Calculated properties

| crystal | symmetry | system | method | remark | result |
|---|---|---|---|---|---|
| amorphous 3:2:1 indium-gallium-zinc oxide | - | O atom (of a hydroxyl; neighbours Ga at 1.86 Å (which has 4 O), In at 2.21 Å (6 O); H at 1.027 Å; 1.03 Å from the defect) at interstitial H (charge -1; as a hydroxyl; nearest metals Ga at 2.3 Å, Zn at 2.6 Å, In at 2.7 Å, Ga at 2.7 Å and Ga at 3.0 Å) | r2SCAN ΔSCF | a learned potential made the glass; it may ionize in a larger cell; metals trap two of the electrons, and in HSE06 such forms are almost never as stable as charge +1; without the cell's charged background, about 0.2 eV higher per unit of positive charge | oxygen 1s core-level binding energy minus its mean value in the film without defects 1.10 eV |
| monoclinic HfO2 | P21/c | Ca on Hf's site next to interstitial H, net spin 1 μB at charge 0 and 0 μB at charge -1 | DFT-r2SCAN | one charge is never the lowest (negative U); this method missed its lab check | (0/-) level relative to the valence band maximum 0.06 eV; (0/-) level's depth below the conduction band minimum 4.53 eV |